Simulation summary

KPb2C2O6F (P63/mmc, no. 194) | r2SCAN+rVV10 | CBM effective mass 0.56 m₀
MgScZrIr (F-43m), (110) surface, 4.7 Å film | r2SCAN+D3(BJ)-ATM | calculated band-gap energy 0.0 eV
MgCd3Hg3Te7 (Cm), Se substituting for Te (site 2 of 7), 1 in 21 | N12 | calculated HOMO-LUMO gap 0.000 eV
Cd4Hg2S5Te (C222, no. 21), neutral S-on-Hg antisite defect, supercell of 24 atoms | DFT (r2SCAN) | average outward displacement of the defect's nearest neighbors 0.048 Å | maximum host-atom displacement Δr_max 0.909 Å
CsBH4 (cesium borohydride) (F-43m, no. 216) | hybrid DFT (HSE06) | calculated min. direct gap 6.927 eV
FeZn2 (Cmcm, no. 63), (001) surface, film thickness 8.4 Å | hybrid DFT (HSE06) | electron work function 4.6 eV
Lu5ScRu4Al2 (I4/mmm, no. 139) | DFT (PBEsol) | N(E) within ~0.4 eV of EF 0.547 states/eV per atom | mixing energy relative to Sc3Ru2Al and Lu3Ru2Al in the P4/mmm structure 12.93 meV per atom
CaSeO4 (I41/a), neutral O vacancy, 24-atom cell, from the pure elements | DFT (r2SCAN) | E_form 1.3 eV
orthorhombic calcium metaplumbate, (100) surface, film thickness 5.9 Å | MS-B86bl | valence band maximum below the vacuum level 5.6 eV
Rh (Fm-3m), Mo substituting for Rh, 1 in 27 | DFT (r2SCAN) | ΔE_sub -1.3 eV
Sc5NiAg4 (P4/mmm, no. 123), (110) surface, film thickness 6.9 Å | hybrid DFT (HSE06) | N(E) within ~0.2 eV of EF 0.745 states/eV per atom
MoW3Co2Ni8Cu2 (I4/mmm) | DFT (PBEsol) | volume per atom 12 Å3/atom
TiCoGe (Pnma, no. 62), (100) surface, film thickness 12.3 Å | DFT (PBEsol) | surface energy 2.4 J m⁻²
W3P (C2, no. 5), Te at the P position, on 1 of 8 sublattice sites | hybrid DFT (HSE06) | ΔE_sub 4.7 eV
FePd6Au5 (Cmmm, no. 65) | hybrid DFT (HSE06) | calculated band-gap energy 0.0 eV
Ti4Pd4Zn (I4/mmm, no. 139), (001) surface, film thickness 3.8 Å | DFT (r2SCAN) | avg. NN distance rNN 2.561 Å | slab thickness between the outermost nuclei 1.956 Å | minimum atomic pair distance r_min 2.551 Å
BaSr2Al2SnO9 (P-3m1, no. 164) | WC | N(E) within ~0.4 eV of EF 0.647 states/eV per atom
ordered In0.8Ga0.2P (I-4, no. 82), (100) surface, film thickness 18.3 Å | hybrid DFT (HSE06) | electron affinity 3.2 eV
PtTe (R-3m, no. 166), Ca at the Pt position, Ca doping level: 12.5% | vdW-DF3-opt2 | N(E) within ~0.4 eV of EF 0.523 states/eV per atom
In6AlN7 (R3m), Sn substituting for Al, 1 in 4 | r2SCAN+D3(BJ) (remark: doubtful) | ΔE_sub 2.6 eV
In3Al2N3As2 (Cm, no. 8), neutral interstitial Li, relative to the pure elements, supercell of 30 atoms | DFT (r2SCAN) | E_form 0.0 eV
Ta4InC2P (P-6m2), Nb substituting for Ta (site 1 of 2), 1 in 16 | DFT (r2SCAN) | N(E) within ~0.4 eV of EF 0.358 states/eV per atom
ordered MoS0.5Se1.5 (Pmm2, no. 25), neutral S monovacancy, supercell of 48 atoms | r2SCAN+rVV10 | calculated max. energy gap near EF 0.482 eV | calculated HOMO-LUMO gap 0.482 eV
Cd3Zn3STe5 (P1, no. 1), neutral Te monovacancy (site 5 of 5), relative to the pure elements, supercell of 24 atoms | AM05 (remark: doubtful: it includes the strain energy of another functional's geometry) | E_form 2.5 eV
Ge3Si (R3m), neutral Si-on-Ge antisite (site 3 of 6), 72-atom cell, Ge-rich | hybrid DFT (HSE06) (remark: doubtful: it includes the strain energy of another functional's geometry) | E_form -0.1 eV
Ba2Cu4AsSb3 (C222, no. 21), Pb at the Sb position (4-fold site), on 1 of 9 sublattice sites | PET-OMat-S (machine-learned potential) | ΔE_sub 0.6 eV
HfZrMoRh (P4mm, no. 99), Pd at the Rh position, on 1 of 8 sublattice sites | DFT (PBEsol) | ΔE_sub 0.2 eV
ScCuSe2 (C2/m, no. 12) | hybrid DFT (HSE06) | minimum atomic pair distance r_min 2.439 Å
Ta2Co3Cu3 (Cm, no. 8) | DFT (PBEsol) | a 8.336 Å | unit-cell parameter b 3.596 Å | lattice parameter c 7.249 Å | density 12.40 g/cm^3 | avg. NN distance rNN 2.525 Å | β (conventional cell) 116.0 degrees
InAl3P2As2 (R3m, no. 160), (11-20) surface, film thickness 8.0 Å | rev-vdW-DF2 | valence band maximum below the vacuum level 5.5 eV
CaBi2ZrO6 (R3), neutral Bi vacancy (site 1 of 2), 30-atom cell | DFT (PBEsol) | net μ_spin per cell 1 Bohr magnetons | maximum local spin moment 0.208 Bohr magnetons
ScOsGe (P-62m, no. 189), Si at the Ge position (next to 6 Os and 3 Sc), on 1 of 9 sublattice sites | AM05 (remark: doubtful: it includes the strain energy of another functional's geometry) | ΔE_sub -1.5 eV